DFT results

HSE06 run on near-interface V_C at SiO2/4H-SiC(1-100), 3.8 Å into the 4H-SiC from interface 2, at a site bonded to 4 Si (remark: one site in one model; this method missed its lab check) finished: thermodynamic charge-state transition energy (+2/+1) measured from the valence band top of 4H-SiC = 1.40 eV, energy of the 4H-SiC CBM above the +2/+1 transition level = 1.74 eV, Fermi level above the amorphous SiO2 VBM at which charge states +2 and +1 have equal formation energy = 3.89 eV, (+2/+1) charge transition level below the CBM of amorphous SiO2 = 3.58 eV, thermodynamic charge-state transition energy (+1/0) measured from the valence band top of 4H-SiC = 1.54 eV, energy of the 4H-SiC CBM above the +1/0 transition level = 1.60 eV
TASK run on Si dangling bond (backed by three C) with added SH near the interface of Al2O3 on 4H-SiC(0001), 0.9 Å into the 4H-SiC from interface 1, the Si face, (0001), of 4H-SiC against Al2O3 (remark: one site in one model; a metastable level in HSE06; a lower structure may be missing; the passivant also bonds to other atoms; the passivant doesn't stay bonded at the defect; the defect moves or rebonds away from this site; a nearby site is lower; a lower state of another sort isn't counted; its depth differs with its charge; the same calculation in HSE06 missed its lab check) finished: thermodynamic charge-state transition energy (+1/0) measured from the valence band top of 4H-SiC = 0.08 eV